Formula & Case & Method & Remark & ¹⁷O C_Q [MHz] & Quadrupolar asymmetry \\
\hline
amorphous InGaZnO4 & O atom (bonded to 1 In, 1 Ga and 1 Zn; 3.80 Å from the defect) at an O vacancy (charge +2; the missing O was bonded to 1 In, 2 Ga and 1 Zn; nearest metals Ga at 2.3 Å, In at 2.4 Å, Ga at 2.5 Å, Ga at 2.8 Å and Zn at 2.9 Å) & r2SCAN & such values missed their lab check; a learned potential made the glass; the sign means little, as η is near 1 & 4.46 & 0.97 \\